First-principles data

Calculations on InRhIrTa (I-4m2) (with the lattice vectors of ZrIrRhIn) with r2SCAN yield a mean distance to the nearest neighbour of 2.820 Å and a mean distance from the Ta site to its 12 nearest neighbours of 2.906 Å.
With r²SCAN+rVV10, we obtain for TaSeS (P2/m) (with the lattice vectors of PtSeS) a lowest optical phonon at the zone centre (negative if imaginary) of 34.59 cm⁻¹.
With LDA, we obtain for ordered MgS$_{0.2}$Se$_{0.8}$ (I4/mmm) (under biaxial strain of +1.5% in the (001) plane, other dimensions fixed) a calculated smallest direct gap of 1.830 eV.
Calculations on Ni$_{4}$La$_{2}$AsPN$_{2}$ (Amm2) with LDA yield a density of states within about 0.4 eV of the Fermi level of 0.671 states/eV per atom.
Calculations on AuNaRb$_{3}$ICl$_{2}$ (Pm) with HSE06 (remark: doubtful) yield a hole mass (harmonic mean over directions) of 1.901 m_e.
Calculations on Ga$_{4}$In$_{3}$P$_{6}$As (R3m) with PBEsol yield a volume of 22.7 Å³ per atom.
Calculations on Hf3SnO8 (I-42m) with HSE06 yield a volume of 11.2 Å³ per atom.
Calculations on MgCsSb (P4/nmm) with r2SCAN yield a volume of 36.7 Å³ per atom.
With HSE06, we obtain for ScSbGa$_{2}$O$_{6}$ (Pcc2) a calculated band gap of 3.50 eV.
With r²SCAN+D3(BJ), we obtain for ordered Rb$_{0.5}$Li$_{0.5}$Cl (P4/nmm) (+2.4% uniaxial strain parallel to [001]) an energy relative to the unstrained cell of 1.904 meV/atom and a uniaxial stress, positive in tension of 0.969 GPa.
Calculations on pyrochlore lutetium hafnate with SevenNet-l3i5 (machine-learned potential) yield a volume of 12.7 Å³ per atom.
With AM05, we obtain for Pb$_{3}$ZrHf$_{2}$ (Cmmm) a calculated band gap of 0.00 eV.
Calculations on AgNa$_{2}$Cl$_{3}$ (Immm) with PBE0 yield a bulk modulus of 30 GPa.
Calculations on ordered ScSb$_{0.5}$As$_{0.5}$ (R-3m) with PBEsol yield a volume of 22.1 Å³ per atom.
Calculations on Co$_{4}$FeGe$_{3}$ (P4/mmm) with PBEsol+DMFT yield a largest lasting moment of a d shell in the paramagnet of 2.551 μB and a largest instantaneous moment of a d shell of 2.760 μB.
Calculations on Au$_{3}$N (gold(I) nitride) (Pm-3m) with MN15-L yield a hole mass (harmonic mean over directions) of 0.187 m_e.
With PBEsol, we obtain for BeMgGe$_{2}$P$_{4}$ (I-4) ((110) in-plane biaxial strain of +2%) a volume of 20.1 Å³ per atom.
With HSE06+D3(BJ), we obtain for Hf$_{4}$Se$_{4}$TeS$_{3}$ (P3m1) a calculated band gap of 1.02 eV.
Calculations on WPt2 (Immm) (+3% biaxial strain in the (001) plane) with PBEsol yield a lowest optical phonon at the zone centre (negative if imaginary) of 95.79 cm⁻¹.
With Stillinger-Weber (force field), we obtain for 4H-ZnS (P63mc) (+1% uniaxial strain along [0001], other dimensions held) an energy relative to the unstrained cell of 0.638 meV/atom and a uniaxial stress, positive in tension of 1.068 GPa.
With DD-RSH-CAM, we obtain for Cd$_{2}$BaRb$_{2}$O$_{4}$ (C2/m) (with the lattice vectors of Cs$_{2}$BaCd$_{2}$O$_{4}$) a calculated band gap of 4.09 eV.
Calculations on Y6Hg2AlIn3 (I4mm) with HSE06 yield a calculated band gap of 0.00 eV.
Calculations on Bi$_{3}$O$_{4}$Cl (P4/mmm) with r²SCAN+D4 yield a static dielectric constant of 35.6.
With r2SCAN, we obtain for MgLaAl2 (P4/mmm) a calculated band gap of 0.00 eV.